Compound & Space group & System & Method & Remark & Result \\
\hline
Ag₄Sb₃AsSe₄ & Pm, no. 6 & - & r2SCAN meta-GGA & - & volume 28.5 Å³ per atom \\
V3Ir5 & Amm2 & Pd substituting for Ir (site 2 of 3), 1 in 20 & DFT (PBEsol) & - & substitution energy 0.48 eV \\
Ta₃Ru₄Al & R3̄m, no. 166 & (112̄0) face, 6.6 Å thick layer & r2SCAN+rVV10 & doubtful: it includes the strain energy of another functional's geometry & surface energy 2.75 J/m² \\
TaCoNi₂ & I4̄m2, no. 119 & (100) face, 3.6 Å thick layer & HSE06 hybrid DFT & - & work function 4.29 eV \\
CsIn₅S₈ & C2/m, no. 12 & - & sX-LDA & - & calculated widest gap near the Fermi level 1.903 eV; calculated gap between filled and empty levels 1.903 eV \\
Ca₂CdI₆ & P3̄1m, no. 162 & 2D sheet, thickness of 4 layers & r2SCAN+D3(BJ) & doubtful & electron effective mass 0.56 electron masses \\
vanadium(III) sulfide & R3̄c, no. 167 & (101̄1) face, 7.0 Å thick layer & r2SCAN meta-GGA & doubtful & surface energy 0.55 J/m² \\
Mg₅Rh₄Pt & P4/mmm, no. 123 & - & PET-MAD-S 1.6 (machine-learned potential) & - & elastic constant C44 79.55 GPa; Poisson's ratio (Hill average) 0.254; longitudinal speed of sound in a polycrystal 5.002 km/s; transverse speed of sound in a polycrystal 2.873 km/s; elastic Debye temperature 386.8 K \\
KBa₂BiO₅ & Immm, no. 71 & - & HSE06 hybrid DFT & - & calculated band gap 3.08 eV \\
Sr3Nb2O8 & R-3m & - & DFT-LDA & doubtful: it includes the strain energy of another functional's geometry & formation energy -3.30 eV per atom \\
Rh3AuZn4 & Pmmm & Cd substituting for Au, 1 in 4 & HSE06 hybrid DFT & - & substitution energy 0.44 eV \\
MgRh₃B & Pm3̄m, no. 221 & neutral B antisite on the Rh site, cell size N_atoms = 35 & r2SCAN meta-GGA & - & density of states within about 0.4 eV of the Fermi level 0.676 states/eV per atom \\